formula; system; theory; remark; nuclear quadrupole coupling constant C_Q of ⁶⁷Zn [MHz]
Ga-Zn-O in the amorphous phase (Ga:Zn at. ratio 1:5); Zn atom (bonded to 4 O at 1.85 to 2.37 Å), defect-free, quenched sample 6; HSE06 on r2SCAN geometries; "such values missed their lab check; a learned potential made the glass"; -42.5
Ga-Zn-O in the amorphous phase (Ga:Zn at. ratio 1:1); "Zn atom (bonded to 4 O; 2.69 Å from the defect) at interstitial H (charge -1; as a hydroxyl; nearest metals Zn at 2.4 Å, Zn at 2.5 Å, Ga at 2.6 Å, Ga at 2.7 Å and Zn at 2.7 Å)"; HSE06 on r2SCAN geometries; "such values missed their lab check; a learned potential made the glass; metals trap two of the electrons; includes a lasting rearrangement of the glass; the sign means little, as η is near 1"; 20.4